Computed values

r²SCAN run on MnFe4 (space group Fmmm) finished: mean Bader basin volume V_Bader of Mn = 12.1 Å3, mean Bader basin volume V_Bader of Fe = 12.1 Å3
r²SCAN run on CuSc2Se4 (space group Fd-3m) finished: mean Bader basin volume V_Bader of Cu = 15.1 Å3, mean Bader basin volume V_Bader of Sc = 10.6 Å3, mean Bader basin volume V_Bader of Se = 31.2 Å3